r2SCAN with a full core hole predicts that an O atom (neighbours Zn at 1.86 Å (which has 3 O), Ga at 1.92 Å (4 O), Zn at 2.14 Å (5 O), In at 2.27 Å (5 O); 3.47 Å from the defect) at an O vacancy (charge +2; the missing O was bonded to 1 In and 2 Zn; nearest metals Zn at 2.6 Å, Zn at 2.7 Å, In at 3.1 Å, Zn at 3.5 Å and Ga at 3.6 Å) in a-InGaZnO4 (cooling rate 270 K/ps) (remark: such values missed their lab check; a learned potential made the glass; includes a lasting rearrangement of the glass) has an O K-edge absorption onset shift relative to the same atom without the defect of -0.03 eV and a defect-induced shift of the same atom's O K-edge absorption centroid of 0.10 eV.

LDA on r2SCAN+rVV10 geometries predicts that a parallel-plate capacitor of wurtzite-type Al0.67Sc0.33N(0001) with both Pt(111) plates grounded (8-cation-plane film, zigzag-chain ordered alloy, fcc Pt electrodes strained in-plane to match the film, sharp interfaces, single domain, Mo monolayer in place of the interfacial Pt plane of the top electrode, P directed away from the top interface) (remark: not checked against measurements; an electrode reconstructed) has an out-of-plane electric field in the film (negative when opposite to the polarization) of 7.7 MV/cm.

r2SCAN+rVV10 predicts that polar orthorhombic (Pca21) Hf0.5Zr0.5O2 with Sc on 12.5% of the cation sites and compensating vacancies on 3.12% of the O sites ((001) film at 0% biaxial strain, one quasi-random Hf14Zr14Sc4O62 cell, uniform polarization reversal with oxygen crossing the cation planes, through Pbcm) has an average relative displacement of anions and cations on polarization reversal of 0.777 angstrom and a path-averaged effective charge of an anion of -2.02 e.

r2SCAN predicts that As at the Zn position in cubic Zn4SeS3 (P-43m) (alloy with ordered site occupancies) has a dNN(As–S) at q = -1 of 2.51 angstrom and a displacement of As from the lattice site in charge state -1 of 0.80 angstrom.

HSE06 gives B on Ge's site in alpha-quartz GeO2 (P3121) (net spin 2 μB at charge +1 and 1 μB at charge 0, in a metastable form at charge 0) (remark: the same atoms are lower as another defect; the carrier changes its orbital on the way; such barriers missed their lab check, and real ones can be far lower) a ΔEb for h⁺ capture (Marcus), initial charge state 0 of 0.03 eV.

PBEsol gives W substituting for Rh at the Σ3 (111)[1-10] symmetric tilt grain boundary in RhAl with the CsCl structure (solute coverage of one atom per 0.61 nm²) (remark: not checked against measurements; the fracture surfaces are metastable) a Rice-Wang change in cleavage work per impurity atom (negative when embrittling), impurity left in place on cleavage of 1.16 eV.

RPBE gives an isolated Mo atom on Co(0001) precovered with 1/4 monolayer of I (remark: it has partly or wholly broken a bond of the surface; functionals disagree on its spin; the added element's arrangement is assumed) a dTS(ad–Co), shortest, lowest-barrier hop of 2.22 angstrom, an elevation above the unadsorbed surface's outermost atom at the activated state of the easiest hop of -0.59 angstrom, a Bader charge at the saddle point of the lowest-barrier hop of 0.70 e and an adatom spin moment magnitude (Hirshfeld) at the lowest-barrier hopping saddle point of 1.11 μB.

HSE06 ΔSCF predicts that an Al atom (bonded to 5 O at 1.75 to 2.01 Å; 3.0 Å from the defect's centre; 3.1 Å into the amorphous Al2O3 from the interface) at an O vacancy with added S (charge +6; 0.9 Å into the amorphous Al2O3 from the interface) in a stack of Al2O3 on InGaZn4O7 (both amorphous) (remark: atoms' shifts narrowly missed their lab check; one small model of the interface; includes a wider rearrangement of the stack; an unsure alignment; atoms move off their sites; the passivant doesn't stay bonded at the defect; the frozen core made Al's shifts 12% off in test molecules) has an Al 2p CLS vs. mean BE inside defect-free a-Al2O3 of 1.67 eV.